{"formula": "Hf3Se8Ta", "case": "neutral Se vacancy (site 4 of 4) in a sheet, supercell of 36 atoms", "xc": "DFT-HSE06", "density of states within about 0.4 eV of the Fermi level [states/eV per atom]": 0.190}
{"formula": "monoclinic Ca4Mg", "sg": "Cc, no. 9", "case": "neutral N in an interstitial position, supercell of 30 atoms", "xc": "SOGGA", "density of states within about 0.4 eV of the Fermi level [states/eV per atom]": 1.070}
{"formula": "tetragonal CrMnSi2Y", "sg": "I-4m2, no. 119", "case": "substitutional Ti impurity at the Mn site, substituted fraction x = 1/5", "xc": "DFT-HSE06", "density of states within about 0.4 eV of the Fermi level [states/eV per atom]": 0.246, "spin polarisation near the Fermi level [%]": -25.45, "net spin moment of the cell [μB]": 1.132, "largest spin moment on one atom [μB]": 4.043}
{"formula": "hexagonal Au2Nb", "sg": "P6/mmm, no. 191", "case": "substitutional Li impurity at the Au site, substituted fraction x = 1/18", "xc": "DFT-PBEsol", "density of states within about 0.4 eV of the Fermi level [states/eV per atom]": 0.364}
{"formula": "orthorhombic Al2NpPd5", "sg": "Fmmm, no. 69", "case": "neutral Pd vacancy (12-fold site), supercell of 32 atoms", "xc": "DFT (LDA)", "density of states within about 0.4 eV of the Fermi level [states/eV per atom]": 1.262, "net spin moment of the cell [μB]": 0.024, "largest spin moment on one atom [μB]": 3.285}
{"formula": "rhombohedral Pd4Ti3", "sg": "R-3, no. 148", "case": "neutral Pd vacancy (14-fold site), supercell of 28 atoms", "xc": "DFT-r2SCAN", "density of states within about 0.4 eV of the Fermi level [states/eV per atom]": 0.951}
{"formula": "hexagonal OSc3", "sg": "P63/mcm, no. 193", "case": "neutral Sc vacancy, supercell of 24 atoms", "xc": "DFT-HSE06", "density of states within about 0.4 eV of the Fermi level [states/eV per atom]": 0.728}
{"formula": "trigonal Al5PdY3", "sg": "P31m, no. 157", "case": "neutral Al vacancy (6-fold site), supercell of 27 atoms", "xc": "DFT-HSE06", "density of states within about 0.4 eV of the Fermi level [states/eV per atom]": 0.316}